harmonic transition-state theory on RPBE//rev-vdW-DF2 gives the reaction MoO2(acac)2* → MoO2(acac)* + acac* on Mo(321) precovered with 9.0 NH per nm² (1.67 nm² cell, acac: acetylacetonate) (remark: the barrier may be far too high, as the path may not begin at the reactant's lowest pose; the surface itself rearranges; the layer rearranges into a higher form than its reference, and a lower one may exist; the search may have missed a lower arrangement of the layer; any barrier to entering the layer is left out; only an estimate, as no saddle converged; may be too fast, as any rise to the separated fragments isn't counted) a log10 of the reaction probability per collision from the gas (300 °C, if the layer doesn't block it) of -15.6.
harmonic transition-state theory on rev-vdW-DF2 gives NH3(ads) → NH2(ads) + H(ads) on acetylacetonate-covered Ru(10-15) (1.8 ligands/nm²) (1.69 nm² cell, acac: acetylacetonate) (remark: this method missed its lab check on clean surfaces' barriers; any barrier to entering the layer is left out) a log10 of the reaction probability per collision from the gas (300 °C, if the layer doesn't block it) of 0.0.
harmonic transition-state theory on r2SCAN+rVV10//rev-vdW-DF2 gives Rh(CH2CHCH2)(CO)2(a) → Rh(CH2CHCH)(CO)2(a) + H(a) on the Rh(111) surface with a preadsorbed oxygen density of 7.9 atoms/nm² (in-plane cell area 1.01 nm²) (remark: the same calculation in rev-vdW-DF2 missed its lab check on clean surfaces' barriers; the barrier may be too high, as the path starts above the reactants' lowest state; the layer rearranges into a higher form than its reference, and a lower one may exist; the search may have missed a lower arrangement of the layer; the slab's lower magnetic state isn't used; may be too fast, as any rise to the separated fragments isn't counted) a log10 of the reaction probability per collision from the gas (300 °C, if the layer doesn't block it) of 0.0.
harmonic transition-state theory on RPBE//rev-vdW-DF2 gives the reaction Ir(EtCp)(chd)* → Ir(chd)* + (EtCp)* on Ir(111) precovered with 7.4 O per nm² (1.61 nm² cell, chd: 1,3-cyclohexadiene) (remark: any barrier to entering the layer is left out; only an estimate, as no saddle converged; may be too fast, as any rise to the separated fragments isn't counted) a log10 of the reaction probability per collision from the gas (300 °C, if the layer doesn't block it) of -23.7.
harmonic transition-state theory on optB88-vdW//rev-vdW-DF2 predicts that the dissociation of adsorbed SiH2I2 into adsorbed SiHI2 and H on the Cl-covered, Si-terminated TaSi2(10-12) surface (9.2 Cl nm⁻²) (in-plane cell area 1.53 nm²) (remark: the same calculation in rev-vdW-DF2 missed its lab check on clean surfaces' barriers; the layer has a lower arrangement that the search missed; the surface itself rearranges; counts from the reactant's rearranged layer; the top may be too high, as its layer is in a higher form than the reactant's; may include a further rebuilding of the surface; the layer is metastable) has a log10 of the reaction probability per collision from the gas (300 °C, if the layer doesn't block it) of -17.3.
harmonic transition-state theory on r2SCAN+rVV10//rev-vdW-DF2 gives surface Co(CH2CHCH2)(CO)3 splitting into Co(CO)3 and CH2CHCH2, all adsorbed, on Co/Si-terminated CoSi(100) precovered with 2.6 CH2CHCH2 per nm² (in-plane cell area 1.56 nm²) (remark: the same calculation in rev-vdW-DF2 missed its lab check on clean surfaces' barriers; any barrier to entering the layer is left out; the slab's lower magnetic state isn't used; may be too fast, as any rise to the separated fragments isn't counted) a log10 of the reaction probability per collision from the gas (300 °C, if the layer doesn't block it) of -1.4.